Simulation summary

crystal	symmetry	case	theory	result
rhombohedral I8Mn3Na2	#166	-	r2SCAN+U	largest atomic moment 4.65 μB; magnetisation 0.00 T; lead of parallel spins over the best other order -1 meV per magnetic atom
CaNiSi3	Cmmm	-	DFT-r2SCAN	formation energy -0.49 eV/atom
trigonal NiF3 (nickel(III) fluoride)	#149	-	DFT-HSE06	magnetic moment 0.00 μB/atom
tetragonal Hf2TaTe2W	#99	-	DFT-PBE	density 11.52 g/cm³; energy above competing phases 94 meV/atom; cohesive energy 6.08 eV/atom; states at Fermi level 0.46 per eV per atom
rhombohedral ZnAl2S4 (zinc aluminum sulfide)	#160	-	r2SCANh	formation energy -1.11 eV/atom
orthorhombic CdCs2S2	#72	start: r²SCAN	GW (G0W0@r2SCAN)	calculated band gap 3.95 eV
RbLu2ScO5	P-6m2	-	r2SCAN+rVV10	magnetic moment 0.00 μB/atom
Na3LiMn2O6	C2/m	-	r2SCAN+U	formation energy -2.03 eV/atom
orthorhombic AgInS2 (silver indium disulfide)	#33	-	an optimally tuned hybrid (PBE-based, with a spin-orbit correction)	calculated excess of the least direct gap over the band gap, by the optimally tuned hybrid 0.00 eV
monoclinic As2Co2O5	#5	-	r2SCAN+U	volume 15.8 Å³/atom
cubic IIrSe	#216	-	G0W0 with spin-orbit coupling	calculated band gap 1.66 eV
orthorhombic MoO3Sm	#62	-	DFT-r2SCAN	formation energy -2.79 eV/atom
cubic AlBa3O	#221	-	r2SCAN+rVV10	volume 32.2 Å³/atom
orthorhombic CdTe2Zn	#33	-	DFT-r2SCAN	density 5.66 g/cm³; energy above competing phases 7 meV/atom; cohesive energy 2.33 eV/atom
trigonal CaP2Se6V	#163	-	r2SCAN+rVV10	formation energy -0.79 eV/atom
rhombohedral Ba2BiCs	#166	-	r2SCAN+rVV10	formation energy -0.60 eV/atom